Compound, Symmetry, System, Theory, Remark, Result
cubic BiHgBaK, "F-43m, #216", -, DFT (PBEsol), -, directionally averaged hole effective mass (harmonic mean) 0.404 m_e; G_VRH 15.07 GPa; Hill-averaged Young's modulus 37.49 GPa; elastic stiffness c11 40.34 GPa; elastic stiffness c12 16.36 GPa
LiCa2Mg3Au6, Cmmm, -, MACE-MPA-0 (machine-learned potential), -, G_VRH 21.59 GPa; Hill-averaged Young's modulus 57.72 GPa; highest Γ-point phonon frequency of the simulation cell 257.2 cm^-1; Hill-averaged Poisson ratio 0.337; polycrystalline P-wave velocity 3.075 km s⁻¹; transverse sound velocity vt of the polycrystalline aggregate 1.526 km s⁻¹
orthorhombic Pd₂Nb, "Immm, #71", under an applied pressure of 2 GPa, DFT-LDA, -, volume per atom 14.8 Å^3/atom
MgAcGeBr, R-3m, -, HSE06+D3(BJ), without LO-TO splitting, maximum zone-center phonon frequency (no LO-TO splitting) 290 cm^-1
monoclinic AlIn₃Sb₂Te₆, "C2/m, #12", -, DFT (PBEsol), -, average bond length from Sb to its 6 closest atoms 3.076 Å; average bond length from Al to its 6 closest atoms 2.883 Å
rhombohedral NiCoGe₂Si₂, "R-3m, #166", -, DFT (PBEsol), -, E_form -0.37 eV/atom
orthorhombic Pd₃Na₂O₄, "Immm, #71", uniaxial strain ε = +2% along [001], MACE-MPA-0 (machine-learned potential), without LO-TO splitting, maximum zone-center phonon frequency (no LO-TO splitting) 519 cm^-1
Sc3CoAl3Ga2, P-62m, -, HSE12s, -, DOS near EF (about ±0.2 eV) 0.325 states/eV per atom
tetragonal RuTi₂Mg₃, "P4/mmm, #123", -, DFT (PBEsol), -, lowest optical phonon frequency at Γ (imaginary shown as negative) 81.43 cm^-1
monoclinic InSc₂N₃, "C2/m, #12", -, r2SCAN meta-GGA, -, E_form -1.41 eV/atom
monoclinic Zn₂HgCdS₄, "Cm, #8", uniaxial strain ε = +1.5% along [010], MACE-MPA-0+D3(BJ) (machine-learned potential), -, volume per atom 22.5 Å^3/atom
Zr6RuIn2, P-62m, -, HSE06 hybrid DFT, -, DOS near EF (about ±0.2 eV) 0.912 states/eV per atom